When YScAl2N4 (P4mm) is calculated with SCAN, the calculated minimum direct band gap is 0.643 eV.

We ran GW (G0W0 from PBE) on NaCl-type barium monoselenide (-1% biaxial strain in the (001) plane) and found that its calculated minimum direct band gap is 3.253 eV. As measured, unstrained BaSe (NaCl structure, Fm-3m) has a smallest direct gap of 3.66 eV (2 K, at X).

When gallium(III) arsenide (-4.5% biaxial strain in the (001) plane, other dimensions held) is calculated with HSE06@PBE, the calculated minimum direct band gap is 1.951 eV. Experimentally, unstrained GaAs (cubic, F-43m) has a band gap of 1.42 eV (direct).

We ran HSE06@PBE on aluminium antimonide and found that its calculated minimum direct band gap is 2.253 eV. In the lab, AlSb (F-43m) shows a smallest direct gap of 2.4 eV (zincblende).